cubic cesium strontium bromide in Pm3̄m, no. 221 / r²SCAN with spin-orbit coupling, ΔSCF scaled to measurement / energy of Bi³⁺'s A band in absorption: 3.40 eV
Br₆Na₃Sc in P2₁/c, no. 14 / r²SCAN with spin-orbit coupling, ΔSCF scaled to measurement / energy of Bi³⁺'s A band in absorption: 3.20 eV
O₂Rb₂SZr in Cmcm, no. 63, ion: Bi3+ / r²SCAN with spin-orbit coupling, ΔSCF scaled to measurement / energy of Bi³⁺'s A band in absorption: 2.70 eV
B₂BaHfO₆ in R3̄, no. 148 / r²SCAN with spin-orbit coupling, ΔSCF scaled to measurement / energy of Bi³⁺'s A band in absorption: 3.52 eV